Simulation summary

HSE06 gives the Nᵢ defect in corundum (Al₂O₃) (charge 0, spin 1/2, about C1 symmetry, nucleus: Al with 5 O at 1.80 to 2.00 Å and 1 N at 2.04 Å, 2.04 Å from the atom with the most spin) a quadrupole coupling eQVzz/h of ²⁷Al of -3.74 MHz, a field-gradient asymmetry η of 0.36, a net spin on the atom (in its Voronoi cell) of 0.029 electrons, a net s spin on the atom (in its PAW sphere) of 0.005 electrons, a net p spin on the atom (in its PAW sphere) of 0.012 electrons and a net d spin on the atom (in its PAW sphere) of 0.008 electrons.